We ran r2SCAN+rVV10 on Zr-doped t-HfO₂ (P42/nmc) at 50% of cation sites, with dopants filling successive neighbouring cation planes perpendicular to the polar-phase b axis (supercell of Hf₁₆Zr₁₆O₆₄, σ_ij = 0 for all components) (remark: not checked against measurements) and found that its bulk modulus K (VRH) is 202 GPa and its Hill-averaged shear modulus is 76 GPa.